Calculated properties

optB88-vdW//rev-vdW-DF2 gives the reaction NH₃* → NH₂* + H* on Rh(111) precovered with 1.3 hfac per nm² (1.57 nm² cell, hfac: hexafluoroacetylacetonate) (remark: the same calculation in rev-vdW-DF2 missed its lab check on clean surfaces' barriers; the clean surface's cell may differ in width) a ΔE_TS relative to the clean surface (gas-phase reference for both) of -0.17 eV. HSE06 gives the F_O defect in a-Ga-Zn-O (Ga/Zn = 1/1) (at an O site originally bonded to Ga at 1.85 Å, Ga at 1.89 Å, Zn at 1.97 Å) (remark: a learned potential made the glass; not checked against measurements; one site in one model; a lower form exists) a Fermi level, counted upwards from the conduction band minimum, at which the ion takes two electrons and parts into a neutral O vacancy and a distant ion (charge +1) of 0.18 eV. PBEsol on r²SCAN geometries gives W on Si's site in Mo3Si in Pm-3n (remark: not checked against measurements) a heat of solution of tungsten (references: bulk W and bulk Si) of 2.48 eV. binary-encounter-Bethe (BEB) theory on Hartree-Fock orbitals with an ωB97M-V threshold predicts that gaseous SOBr2 (name: thionyl bromide) (remark: this method missed its lab check) has a maximum total electron-impact ionization cross section of 11.4 Å². r²SCAN ΔSCF on r²SCAN+rVV10 geometries predicts that a C atom (in C10H10Ni; bonded to H and 2 C, and to Si of the surface; one of 2 alike) of reacted NiCp2 (inserted into a surface Si-Si bond) on Si(100)-(2×1), with one OH and one H on each dimer, and every OH on the same side of the row (coverage 0.85 per nm²) (remark: not checked against measurements; the surface is metastable, as it has a lower form; other products may be lower) has a ΔE_B(C 1s) relative to C bound to 4 H in CH₄(g) of -2.16 eV, a C 1s BE shift, initial-state part (reference: C bonded to 4 H in gas-phase CH₄) of 1.18 eV and a C 1s BE shift due to final-state effects, referenced to C with 4 bonded H neighbors in CH₄ vapor of -3.34 eV. r²SCAN with semicore states gives an In atom (bonded to 5 O at 2.06 to 2.29 Å) in amorphous In-Zn oxide (In:Zn = 5:1) (defect-free, quenched sample 4) (remark: such values missed their lab check, which had only other elements; a learned potential made the glass) a QCC C_Q for In-115 of -229 MHz. r2SCAN predicts that the (N(O) + C(O)) complex in ferroelectric orthorhombic hafnia (charge +1, at a 4-fold site of O, C1 symmetry, atom: the defect's N, with 1 C and 4 Hf as neighbours) has an on-site force constant along the stiffest axis (all other atoms fixed) of 45.9 eV/Å², a middle eigenvalue of the on-site force-constant matrix with all other atoms held fixed of 19.2 eV/Å² and a smallest eigenvalue of the on-site force-constant matrix with all other atoms held fixed of 6.67 eV/Å². ωB97M-V//r²SCAN+rVV10 gives the reaction Zr(acac)3* + F* + Hacac(g) → Zr(acac)4* + HF(g) at a top Zr atom (originally bonded to 6 F; already out on the surface, 6.4 Å from its lattice site) on fluorinated m-ZrO₂(1̄11), F areal density 18.0 × 10¹⁴ cm⁻² (in a rebuilt form of the surface, 1.33 nm² cell) (remark: not checked against measurements; a state may be metastable; crowded by its periodic images; the surface has many rebuilt forms, and lower ones may exist; the surface is metastable, as it has a lower form) a reaction energy ΔE for taking up the ligand of 0.48 eV. r2SCAN gives cleavage on the (111) plane of TaN in Fm-3m (cut between atomic planes 1.27 Å apart, with Ta outermost on one side and N on the other) (remark: not checked against measurements; in r2SCAN the structure is unstable, or nearly so, even before it's strained; the slab has begun to turn into another phase) an unrelaxed work of separation (both surfaces combined) of 5.71 J/m2 and a rigid decohesion energy per bond crossing the cleavage plane of 0.99 eV. optB88-vdW//rev-vdW-DF2 gives Co(tmeda)Cl₂* + Al* → Co(tmeda)Cl* + AlCl* on Co(0001) (tmeda: tetramethylethylenediamine) (remark: the same calculation in rev-vdW-DF2 missed its lab check; a bond is so stretched that an adsorbate may be little more than its pieces; only an estimate, as no saddle converged) an activation barrier from reactants adsorbed at infinite separation of 0.03 eV. r²SCAN on HSE06 geometries predicts that a Re(Si) center in 4H-silicon carbide in P6₃mc, No. 186 (4H polytype, charge 0, spin 1/2, on the hexagonal site of Si, about Cs symmetry, nucleus: C with 3 Si at 1.86 to 1.87 Å and 1 Re at 2.01 Å, 2.01 Å from the atom with the most spin) (remark: a mean over unlike nuclei or directions) has a net unpaired spin inside the atomic Voronoi polyhedron of 0.036 electrons. rev-vdW-DF2 gives the reaction 1/2 [NiCl2]2(g) + chd(g) → Ni(s) + C6H6(g) + 2 HCl(g) (chd: 1,3-cyclohexadiene) (remark: this method missed its lab check, putting depositions too far uphill) a ZPE-uncorrected reaction energy (electronic energies only) of -1.08 eV, a Δ_rG at 200 °C, p_i = 1 bar for every gas of -1.99 eV, a Δ_rG at 300 °C, p_i = 1 bar for every gas of -2.14 eV and a Δ_rG at 400 °C, p_i = 1 bar for every gas of -2.29 eV. r2SCAN gives niobium mononitride (NbN) in Fm3̄m, No. 225 (under a constant hydrostatic pressure of 4 GPa, in tension along [100], other stresses relaxed, stress and strain counted from the hydrostatic state) (remark: in r2SCAN the structure is unstable, or nearly so, even before it's strained) a strain enthalpy at 1% tensile strain of 2.2 meV/atom, a strain enthalpy at 2.5% tensile strain of 12.5 meV/atom, a strain enthalpy at 5% tensile strain of 44.0 meV/atom, a strain enthalpy at 7.5% tensile strain of 87.1 meV/atom, a strain enthalpy at 10% tensile strain of 136.4 meV/atom and a strain enthalpy at 12.5% tensile strain of 188.8 meV/atom. r²SCAN with HSE06 band edges gives a Pd(Ge) center in zinc blende Ge₀.₅Si₀.₅ (in the growth that favours it most, with chemical potentials relative to the elements of -1.02 eV for Pd and 0 eV for Ge) (remark: the defect may not keep this charge in a larger cell; not checked against measurements) an energy of formation for net charge +2 with the electron chemical potential at the VBM of 2.21 eV. PBEsol + Landauer transport predicts that Mg at the Σ3(110) twist GB in bcc Mo (substituting for Mo, 2.37 solute atoms per nm²) (remark: the same calculation in r2SCAN missed its lab check on pure metals' clean boundaries; the solute hardly binds there; the solute's site lies off the boundary plane; may not be converged) has a Δγ_GB (specific resistance change from the clean GB) of 0.161 fΩ m², a resistance-area product of 0.902 fΩ m², an average electron reflection coefficient of 51.9 % and a conductance per area from the Landauer formula of 0.5756 ×10¹⁵ S/m². r2SCAN gives an In atom (bonded to 6 O; to 5 O without the defect; 3.86 Å from the defect) at interstitial H (charge -1; as a hydroxyl; nearest metals Ga at 2.4 Å, Ga at 2.5 Å, In at 3.1 Å, Ga at 3.3 Å and Ga at 3.3 Å) in amorphous 1:2:1 indium-gallium-zinc oxide (remark: such values missed their lab check, which had only other elements; a learned potential made the glass; metals trap two of the electrons, and in HSE06 such forms are almost never as stable as charge +1; includes a lasting rearrangement of the glass) a QCC C_Q for In-115 of -165 MHz and an electric-field-gradient (EFG) asymmetry η of 0.16.